| Compound | Space group | Method | Remark | Result |
|---|---|---|---|---|
| Rh-Ag-Ga compound RhAg2Ga | P4/mmm, No. 123 | DFT-HSE06 | doubtful: it includes the strain energy of another functional's geometry | formation energy per atom -0.2 eV per atom |
| Sr6SnSiO2 | Fm-3m, No. 225 | DFT-PBEsol | - | incompressibility 51 GPa |